| Formula | Symmetry | System | Theory | Remark | Result |
|---|---|---|---|---|---|
| tetragonal CoPtPdNi | I-4m2 | neutral missing Co atom, supercell of 32 atoms | PBEsol+DMFT | - | largest lasting moment of a d shell in the paramagnet 1.704 μB; largest instantaneous moment of a d shell 1.948 μB |
| tetragonal iron digermanide (FeGe2) | I4/mcm | Ru at the Ge position, 1-in-16 replacement | PBEsol+DMFT | - | largest lasting moment of a d shell in the paramagnet 1.022 μB; largest instantaneous moment of a d shell 1.937 μB |
| tetragonal CuMn2S4 | I4_1/amd | Zn at the Mn position, 1-in-8 replacement | PBEsol+DMFT | - | largest lasting moment of a d shell in the paramagnet 3.407 μB; largest instantaneous moment of a d shell 3.613 μB |
| tetragonal BaMnRhP2 | I-4m2 | - | PBEsol+DMFT | - | largest lasting moment of a d shell in the paramagnet 0.573 μB; largest instantaneous moment of a d shell 2.062 μB |
| B20 cobalt monosilicide | - | Be at the Si position, 25% Be doping | PBEsol+DMFT | - | largest lasting moment of a d shell in the paramagnet 0.195 μB; largest instantaneous moment of a d shell 1.292 μB |
| Ru2CoCu4Al | R3m | Mn substituting for Ru (next to 3 Al, 1 Co, 7 Cu and 3 Ru), 1 in 8 | PBEsol+DMFT | - | largest lasting moment of a d shell in the paramagnet 3.412 μB; largest instantaneous moment of a d shell 3.582 μB |
| TiSbTe | C2/m | - | PBEsol+DMFT | - | largest lasting moment of a d shell in the paramagnet 0.069 μB; largest instantaneous moment of a d shell 1.632 μB |
| MnFe2Ni | I4/mmm | (100) surface, 6.9 Å film | PBEsol+DMFT | - | largest lasting moment of a d shell in the paramagnet 3.642 μB; largest instantaneous moment of a d shell 3.772 μB |
| monoclinic NiNbO4 (001) | C2/m | 6.1 Å thick film | PBEsol+DMFT | - | largest lasting moment of a d shell in the paramagnet 1.087 μB; largest instantaneous moment of a d shell 1.443 μB; mass enhancement of the quasiparticles 2.284 |
| monoclinic Co2NiB | C2 | - | PBEsol+DMFT | - | largest lasting moment of a d shell in the paramagnet 0.675 μB; largest instantaneous moment of a d shell 1.556 μB |
| kesterite-type copper zinc tin sulfide | - | Fe at the Zn position, 1-in-4 replacement | PBEsol+DMFT | - | largest lasting moment of a d shell in the paramagnet 3.806 μB; largest instantaneous moment of a d shell 3.857 μB |
| Ti2GaC MAX phase | P63/mmc | Mg substituting for Ti, 1 in 16 | PBEsol+DMFT | - | largest lasting moment of a d shell in the paramagnet 0.082 μB; largest instantaneous moment of a d shell 1.552 μB |
| tetragonal YMn2Si2 | I4/mmm | - | PBEsol+DMFT | - | largest lasting moment of a d shell in the paramagnet 1.827 μB; largest instantaneous moment of a d shell 2.540 μB |
| Sc5TiIn6 | Immm | - | PBEsol+DMFT | - | largest lasting moment of a d shell in the paramagnet 1.236 μB; largest instantaneous moment of a d shell 1.924 μB |
| orthorhombic Co3B2O6 | Pnnm | In at the Co position (site 2 of 2), 1-in-12 replacement | PBEsol+DMFT | not the ground state | largest lasting moment of a d shell in the paramagnet 2.897 μB; largest instantaneous moment of a d shell 2.916 μB |
| monoclinic MgCoNi2N | P2/m | O at the N position, 1-in-6 replacement | PBEsol+DMFT | - | largest lasting moment of a d shell in the paramagnet 0.912 μB; largest instantaneous moment of a d shell 1.531 μB |